10^20.67 cm⁻³ Nb-doped WS2 from growth at 1100 °C and anion share 0.9 by HSE06 defect energies with mass action → log10 of the hole concentration in cm⁻³ 20.67, supersaturation Δμ -0.0128 eV
NaInSe2 (R-3m) by r²SCAN+rVV10 → calculated density 5.19 g/cm^3, ΔE vs. competing phases -63 meV atom⁻¹, cohesive energy 3.31 eV per atom
Si: silicon with 3 B added and 4 Si removed, in charge state −1, structure ead837 by our DFT code (PBEsol) → energy referenced to the starting point -0.94 eV
β-MoGe2, (101) surface plane by GGA-PBE → electron work function 4.77 eV
Y3O4Br (Cmcm) by r²SCAN → calculated density 4.93 g/cm^3, ΔE vs. competing phases 0 meV atom⁻¹, cohesive energy 6.76 eV per atom
Au3Cu/Pd(111) at 100 °C by VASP (RPBE) → εd -3.02 eV, minimum exchange energy with the second layer -0.14 eV, C–O stretching wavenumber of CO adsorbed at a top site 2074 cm-1, temperature of desorption 102 K
LiCaHf2Sn2 (P-4m2) by GGA-PBE → ΔHf -0.20 eV per atom
face-centered cubic Pb, (20-1) surface plane by r²SCAN → electron work function 3.62 eV; vs measured: Pb (Fm-3m): work function 4.2 eV